Simulation summary

formula	space group	system	method	result
monoclinic Ga$_{4}$Al$_{2}$P$_{3}$As$_{3}$	No. 8	+3% [010] uniaxial strain	GGA-PBE	lattice parameter a 14.67 angstrom; unit-cell edge length b 4.087 angstrom; lattice parameter c 9.410 angstrom; ρ$_{calc}$ 3.987 g cm⁻³; mean distance to the closest neighbouring atom 2.418 angstrom; min. Ga–1NN distance 2.392 angstrom
orthorhombic VMo$_{3}$Ge$_{4}$Si$_{4}$	No. 44	(001) in-plane biaxial strain of +1.2%	LDA	calculated electronic band gap 0.00 eV
Ti2N2ClBr	Pmm2	-0.75% biaxial strain in the (001) plane	PBE+D3(BJ)	calculated minimum vertical band gap 0.619 eV
Sc4GaAl3N8	Pm	+2% uniaxial strain along [100]	GGA-PBEsol	direction-averaged hole mass m$_{h}$ (harmonic mean) 0.319 mₑ; E$_{strained}$ − E$_{unstrained}$ 4.701 meV atom⁻¹; uniaxial stress (tension positive) 7.568 GPa
tetragonal Ba$_{2}$HfZrO$_{6}$	No. 123	-	AM05	K$_{0}$ 159 GPa
cubic AgTaO$_{3}$ (silver tantalate)	No. 221	constrained to the KTaO$_{3}$ lattice	HSE06@PBE	calculated electronic band gap 3.35 eV
rhombohedral TlBi	No. 166	-	GGA-PBEsol	density of states within about 0.2 eV of the Fermi energy 0.579 states/eV per atom; ΔE relative to the CsCl-type structure -33.40 meV atom⁻¹
rhombohedral CdV$_{2}$B$_{2}$O$_{7}$	No. 167	-	PBE+U	formation energy -2.43 eV per atom